First-principles data

| Crystal | Symmetry | System | Method | Remark | Result |
|---|---|---|---|---|---|
| RuCoCu₂Al₆ | P3m1, no. 156 | neutral H in an interstitial position, vs. pure elements, 30 atoms/cell | DFT (PBEsol) | - | E_form -0.09 eV |
| Mn₄Ru₈Sb₃As | Pm3̄m, no. 221 | - | DFT (PBEsol) | - | magnetic moment per atom 1.00 Bohr magnetons per atom |
| ZrIn3 | I4/mmm | (100) surface, 6.3 Å film | r2SCAN meta-GGA | - | surface energy γ 1.22 J/m² |
| ordered Zn₀.₅Cd₀.₅S | Pm, no. 6 | - | PBE0 | - | calculated band gap 3.29 eV |
| HfMn2 | P63/mmc | - | OFR2 | doubtful | magnetic moment per atom 0.45 Bohr magnetons per atom |
| TiNiSnS₃ | - | sheet | DFT (PBEsol) | - | D(E) averaged from about 0.4 eV below to about 0.4 eV above E_F 0.352 states/eV per atom |
| W2RuNi | I4/mmm | (100) surface, 3.8 Å film | r2SCAN meta-GGA | - | work function Φ 4.36 eV |
| TaO (tantalum(II) oxide) | Pm3̄m, no. 221 | (110)-oriented surface, slab thickness = 9.9 Å | DFT (PBEsol) | - | D(E) averaged from about 0.2 eV below to about 0.2 eV above E_F 0.567 states/eV per atom |